BaSrIn2Ge2 in P-3m1 by r²SCAN -> ε′(633 nm) 7.7, imaginary permittivity ε″ at 633 nm 15
orthorhombic Al3 Hf2 Sc3 in Immm by r²SCAN -> ε′(633 nm) 2.9, imaginary permittivity ε″ at 633 nm 26
Na6Au2O in Fm-3m by r²SCAN -> ε′(633 nm) -1.6, imaginary permittivity ε″ at 633 nm 2.5
HfNbAl2 in P4/mmm by r²SCAN -> ε′(633 nm) -5.0, imaginary permittivity ε″ at 633 nm 14
tetragonal Ag4 Ga4 Zn1 in I4/mmm by r²SCAN -> ε′(633 nm) -31, imaginary permittivity ε″ at 633 nm 24
monoclinic Co1 Ir1 Te4 in P2/m by r2SCAN+rVV10 -> ε′(633 nm) 3.4, imaginary permittivity ε″ at 633 nm 18
L10 CoPd by r²SCAN -> ε′(633 nm) -13, imaginary permittivity ε″ at 633 nm 21
hexagonal palladium monoselenide in P6₃/mmc by r²SCAN -> ε′(633 nm) -15, imaginary permittivity ε″ at 633 nm 12
orthorhombic Pt1 Rh1 Sr6 in Amm2 by r2SCAN+rVV10 -> ε′(633 nm) -4.6, imaginary permittivity ε″ at 633 nm 11
orthorhombic Ag1 Cu5 in Cmmm by r²SCAN -> ε′(633 nm) -10, imaginary permittivity ε″ at 633 nm 7.2
monoclinic N6 Ta1 Ti5 in C2/m by r²SCAN -> ε′(633 nm) -13, imaginary permittivity ε″ at 633 nm 2.8
monoclinic Ag5 In3 Mg2 in C2/m by r²SCAN -> ε′(633 nm) -19, imaginary permittivity ε″ at 633 nm 24
orthorhombic Ga9 Rh2 Sc3 in Immm by r²SCAN -> ε′(633 nm) 6.9, imaginary permittivity ε″ at 633 nm 28
rhombohedral Ni1 Pd4 in R-3m by r²SCAN -> ε′(633 nm) -15, imaginary permittivity ε″ at 633 nm 20
tetragonal Mg1 Nb1 Rh2 in I4/mmm by r²SCAN -> ε′(633 nm) 5.5, imaginary permittivity ε″ at 633 nm 24
AgSbTeSe in Cm by r2SCAN+rVV10 -> ε′(633 nm) -7.1, imaginary permittivity ε″ at 633 nm 16
La8CuZn2 in C2/m by r²SCAN -> ε′(633 nm) -14, imaginary permittivity ε″ at 633 nm 24
trigonal C2 S1 Sc6 in P-31m by r²SCAN -> ε′(633 nm) 2.1, imaginary permittivity ε″ at 633 nm 7.4
Ca2Bi4Sb in I4/mmm by r2SCAN+rVV10 -> ε′(633 nm) -17, imaginary permittivity ε″ at 633 nm 8.7
U2PS in R-3m by r²SCAN -> ε′(633 nm) 0.49, imaginary permittivity ε″ at 633 nm 8.2
Y6AuS5 in C2/m by r²SCAN -> ε′(633 nm) -7.7, imaginary permittivity ε″ at 633 nm 12
Mg13Ir3 in R-3c by r²SCAN -> ε′(633 nm) -1.1, imaginary permittivity ε″ at 633 nm 14
tetragonal Au1 Ba1 Ge2 In1 in I4mm by r²SCAN -> ε′(633 nm) -1.1, imaginary permittivity ε″ at 633 nm 10
monoclinic Ba1 In3 Mg9 in C2/m by r²SCAN -> ε′(633 nm) -22, imaginary permittivity ε″ at 633 nm 21
rhombohedral Br2 Ir1 Th2 in R-3m by r2SCAN+rVV10 -> ε′(633 nm) 5.9, imaginary permittivity ε″ at 633 nm 3.3
orthorhombic Ca4 Ge1 Pt3 in Pmm2 by r²SCAN -> ε′(633 nm) 2.4, imaginary permittivity ε″ at 633 nm 15
tetragonal Nb5 Pd1 Rh4 in P4/mmm by r²SCAN -> ε′(633 nm) -3.3, imaginary permittivity ε″ at 633 nm 33
orthorhombic B6 Ir11 Zn6 in Pmmm by r²SCAN -> ε′(633 nm) 5.4, imaginary permittivity ε″ at 633 nm 19
monoclinic Ga2 Sn4 Sr3 in C2/m by r²SCAN -> ε′(633 nm) 8.6, imaginary permittivity ε″ at 633 nm 22
mooihoekite Cu₉Fe₉S₁₆ by r²SCAN -> ε′(633 nm) 7.7, imaginary permittivity ε″ at 633 nm 17
monoclinic Ga1 La2 Ni1 in P2₁/m by r²SCAN -> ε′(633 nm) -2.0, imaginary permittivity ε″ at 633 nm 18
ThHg3 in P63/mmc by r²SCAN -> ε′(633 nm) -9.8, imaginary permittivity ε″ at 633 nm 13